DFT results

We ran r²SCANh on cubic CaTiO3 (Pm-3m) and found that its calculated minimum direct band gap is 3.66 eV, its density is 3.98 g/cc and its decomposition energy (negative if stable) is 63 meV per atom. As measured, CaTiO3 (orthorhombic perovskite, Pnma) has a smallest direct gap of 3.5 eV (Gamma-Gamma, approximate) and a density of 4.03 g/cm³ (from X-ray cell). We ran DFT-r2SCAN on orthorhombic Ba2 Hf1 N5 Re1 (Cmcm, orthorhombic) and found that its net spin moment is 0.0 μB per atom. We ran DFT-r2SCAN on Hf2TaMoMn5 (R-3m) and found that its maximum local magnetic moment is 2.86 Bohr magnetons, its volume magnetization μ0M is 0.00 T and its absolute value of the spin polarization at EF is 0.00 %. We ran DFT-r2SCAN on orthorhombic Al4 B2 Mo3 (Cmmm, orthorhombic) (remark: the magnetic order is undecided) and found that its maximum local magnetic moment is 0.38 Bohr magnetons, its volume magnetization μ0M is 0.06 T, its absolute value of the spin polarization at EF is 9 % and its min(E_non-FM) − EFM is 0.0 meV per magnetic atom.